{"formula": "trigonal TaNbSSe3", "sg": "P3m1", "xc": "rVV10", "mean density of states in a window of roughly ±0.2 eV centred on EF [states/eV per atom]": 0.921, "G_VRH [GPa]": 20.66, "VRH Young's modulus [GPa]": 54.16, "C11 [GPa]": 147.8, "C12 [GPa]": 51.76, "C13 [GPa]": 11.49}